DFT results

[DFT-LDA] SiTe2, neutral Si vacancy in a sheet, 24-atom cell: conduction band minimum below the vacuum level = 3.92 eV